First-principles data

With DFT (PBEsol), we obtain for hafnium titanate (HfTiO4) (Pmmn) a unit cell dimension a of 3.447 Å, a b lattice parameter of 3.487 Å, a unit-cell edge length c of 10.22 Å, a calculated density of 7.846 g/cm^3, a ⟨dNN⟩ of 1.975 Å and a shortest O–neighbor distance in the first coordination shell of 1.937 Å. When HfTiO4 (Pbcn) is measured, the density is 7.21 g/cm³.
With EAM (force field), we obtain for TiW7 (Cmmm) a cell volume per atom of 16.1 Å3/atom.
With DFT (PBEsol), we obtain for InLiSe (P4/mmm) a C13 of -1.09 GPa, a C33 of 134.6 GPa and a C44 of 5.33 GPa.
With HSE06@PBE, we obtain for cesium tetrachloromercurate (Cs2HgCl4) (P21) (under biaxial strain of -1.6% in the (010) plane) a calculated band gap Eg of 4.42 eV.